crystal & space group & functional & remark & result \\
\hline
barium silver nitride (Ba2AgN) & R3m, no. 160 & r2SCAN+rVV10 & - & electrons per atom (filled shells, Ba 5p) 5.9; band centre from the valence band top (filled shells, Ba 5p) -12.80 eV; electrons per atom (filled shells, Ag 4d) 9.9; band centre from the valence band top (filled shells, Ag 4d) -4.12 eV; electrons per atom (filled shells, N 2p) 4.7; band centre from the valence band top (filled shells, N 2p) -0.95 eV \\
TaRhPd & Cmcm & r2SCAN & metallic, and in good metals electrons carry most of the heat & bulk over shear modulus 3.99; longitudinal sound speed 4.79 km/s; transverse sound speed 2.07 km/s; mean sound speed 2.34 km/s; Debye temperature 280 K; minimum lattice thermal conductivity 0.80 W/(m K) \\